Calculated properties

According to HSE06, a $\mathrm{Sb_{Pb}}$ center (site 3 of 3) in lead hafnium tin oxide Pb$_3$Hf$_2$SnO$_9$ (P3m1, no. 156) (substituted fraction x = 1/9) has a theoretical widest band gap in the vicinity of the Fermi level of 4.067 eV and a theoretical occupied-unoccupied gap of 0.000 eV.

According to r2SCAN, MgCu4P2 (P42/mnm) has a cell volume per atom of 14 Å³ per atom.

At the HSE06 level, a $\mathrm{H_{i}}^{0}$ center in intermetallic HfPdSn (P6$_3$mc, no. 186) (36-atom host supercell) shows a density of states within about 0.4 eV of the Fermi energy of 0.174 states/eV per atom.

At the LAK level, a $\mathrm{Ge_{N}}$ center (5-fold site) in CsLi$_2$H$_6$N$_3$ (Cmcm, no. 63) (substituted fraction x = 1/12) shows a net spin magnetisation per cell of 1 μ_B and a maximum atom-resolved spin moment of 0.346 μ_B.

According to r2SCAN, a $\mathrm{Pb_{Sn}}$ center (site 1 of 2) in indium tin telluride InSn$_3$Te$_4$ (P4/mmm, no. 123) (substituted fraction x = 1/12) has a unit-cell edge length a of 4.480 angstrom, a lattice parameter c of 12.76 angstrom, an avg. dopant–NN distance (6 neighbors) of 3.218 angstrom and a relative change in mean atomic volume of 0.533 %.

At the LDA level, the (010) intermetallic FeIr$_5$ surface (Cm, no. 8) (thickness t = 6.8 Å) shows a density of states within about 0.2 eV of the Fermi energy of 1.428 states/eV per atom, a spin polarisation of the electronic states near the Fermi level of 5.32 % and a maximum atom-resolved spin moment of 2.933 μ_B.

According to r2SCAN, a $\mathrm{Y_{Mg}}$ center in orthorhombic magnesium silicon nitride (substituted fraction x = 1/8) (remark: doubtful: differences from other cells or methods may come from unequal k-meshes, smearings or other settings) has a maximum atom-resolved spin moment of 0.233 μ_B.

At the PBEsol level, the (001) surface of vanadium niobium oxide VNbO$_4$ (I4$_1$/a, no. 88) (thickness t = 10.1 Å) shows a net magnetic moment μ of 0.3 Bohr magnetons per atom.